Computed values

With GGA-PBE, we obtain for Sc₂Mo₄Al₃C₃ (space group Cmcm) (-1.6% biaxial strain parallel to (001)) a lattice constant a of 9.243 Å, a lattice constant b of 5.299 Å, a lattice constant c of 13.70 Å, a density of 5.847 g/cm³, a mean distance to the nearest neighbour of 2.252 Å and a shortest distance from Al to its first shell of neighbours of 2.654 Å. Calculations on Cs₂ClBr (space group P4/mmm) (-1.5% biaxial strain parallel to (001)) with GGA-PBEsol yield a lattice constant a of 5.790 Å, a lattice constant c of 4.192 Å, a density of 4.505 g/cm³, a mean distance to the nearest neighbour of 3.574 Å, a shortest distance from Cl to its first shell of neighbours of 3.574 Å and a longest distance from Cl to its first shell of neighbours of 3.574 Å. Calculations on Pt3Zn3AlSn (space group Amm2) with GGA-PBE yield a lattice constant a of 4.225 Å, a lattice constant b of 7.321 Å, a lattice constant c of 8.269 Å, a density of 12.04 g/cm³, a mean distance to the nearest neighbour of 2.621 Å and a shortest distance from Pt to its first shell of neighbours of 2.550 Å. With GGA-PBEsol, we obtain for In₆GaTe₆Se (space group R3m) (+1% biaxial strain parallel to (0001)) a lattice constant a of 4.332 Å, a lattice constant c of 72.73 Å, a density of 6.756 g/cm³, a mean distance to the nearest neighbour of 3.020 Å, a shortest distance from Se to its first shell of neighbours of 2.882 Å and a longest distance from Se to its first shell of neighbours of 2.894 Å. Calculations on LaScTa2O8 (space group Cm) (+2% biaxial strain in the (001) plane) with GGA-PBEsol yield a lattice constant a of 15.25 Å, a lattice constant b of 3.974 Å, a lattice constant c of 5.442 Å, a density of 6.808 g/cm³, a mean distance to the nearest neighbour of 1.991 Å and a shortest distance from La to its first shell of neighbours of 2.395 Å. Calculations on WMoS4 (space group P-6m2) with PBE+D3(BJ) yield a lattice constant a of 3.151 Å, a lattice constant c of 12.10 Å, a density of 6.516 g/cm³, a mean distance to the nearest neighbour of 2.403 Å, a shortest distance from Mo to its first shell of neighbours of 2.400 Å and a longest distance from Mo to its first shell of neighbours of 2.400 Å. Calculations on HfZr₂Se₆ (space group C2/m) ([100] axis strained uniaxially by +1.6%) with PBE+D3(BJ) yield a lattice constant a of 19.67 Å, a lattice constant b of 3.728 Å, a lattice constant c of 6.033 Å, a density of 6.266 g/cm³, a mean distance to the nearest neighbour of 2.679 Å and a shortest distance from Hf to its first shell of neighbours of 2.669 Å. Calculations on TiMo (space group Cmmm) (-1% biaxial strain parallel to (001)) with GGA-PBE yield a lattice constant a of 3.146 Å, a lattice constant b of 4.620 Å, a lattice constant c of 4.349 Å, a density of 7.556 g/cm³, a mean distance to the nearest neighbour of 2.684 Å and a shortest distance from Ti to its first shell of neighbours of 2.684 Å. Calculations on FeCo2NiB2 (space group Fmm2) (-3% biaxial strain in the (100) plane) with GGA-PBEsol yield a lattice constant a of 4.309 Å, a lattice constant b of 6.839 Å, a lattice constant c of 6.741 Å, a density of 8.492 g/cm³, a mean distance to the nearest neighbour of 2.076 Å and a shortest distance from B to its first shell of neighbours of 2.069 Å. With r2SCAN meta-GGA, we obtain for Pd₃IrPt₂Ge₃ (space group Pm) (-1.5% biaxial strain parallel to (010)) a lattice constant a of 6.259 Å, a lattice constant b of 3.828 Å, a lattice constant c of 6.263 Å, a density of 13.56 g/cm³, a mean distance to the nearest neighbour of 2.471 Å and a shortest distance from Pd to its first shell of neighbours of 2.408 Å. Calculations on Ga₃AlSb₂As₂ (space group Pmm2) (+3% biaxial strain parallel to (100)) with r2SCAN meta-GGA yield a lattice constant a of 4.129 Å, a lattice constant b of 8.625 Å, a lattice constant c of 12.13 Å, a density of 4.839 g/cm³, a mean distance to the nearest neighbour of 2.570 Å and a shortest distance from Al to its first shell of neighbours of 2.505 Å. With GGA-PBEsol, we obtain for PdNi (space group R3̄m) (+1.5% biaxial strain parallel to (0001)) a lattice constant a of 2.691 Å, a lattice constant c of 12.38 Å, a density of 10.60 g/cm³, a mean distance to the nearest neighbour of 2.583 Å, a shortest distance from Pd to its first shell of neighbours of 2.583 Å and a longest distance from Pd to its first shell of neighbours of 2.691 Å. Calculations on Ba₃HfTi₂O₉ (space group Cm) (-2.25% biaxial strain parallel to (001)) with GGA-PBEsol yield a lattice constant a of 9.684 Å, a lattice constant b of 5.582 Å, a lattice constant c of 7.098 Å, a density of 7.186 g/cm³, a mean distance to the nearest neighbour of 2.136 Å and a shortest distance from Ba to its first shell of neighbours of 2.791 Å. With GGA-PBE, we obtain for ScGaAl₂N₄ (space group Pm) (+1.6% biaxial strain parallel to (001)) a lattice constant a of 5.284 Å, a lattice constant b of 3.296 Å, a lattice constant c of 5.565 Å, a density of 3.850 g/cm³, a mean distance to the nearest neighbour of 1.941 Å and a shortest distance from Sc to its first shell of neighbours of 2.042 Å. Calculations on PbSi₂Ge₃ (space group Cm) (+0.75% biaxial strain parallel to (100)) with GGA-PBEsol yield a lattice constant a of 17.85 Å, a lattice constant b of 4.084 Å, a lattice constant c of 8.287 Å, a density of 5.448 g/cm³, a mean distance to the nearest neighbour of 2.450 Å and a shortest distance from Pb to its first shell of neighbours of 2.636 Å. With GGA-PBE, we obtain for PdNiGe₂ (space group Pmn2₁) a lattice constant a of 3.567 Å, a lattice constant b of 5.618 Å, a lattice constant c of 6.085 Å, a density of 8.454 g/cm³, a mean distance to the nearest neighbour of 2.438 Å and a shortest distance from Ni to its first shell of neighbours of 2.448 Å.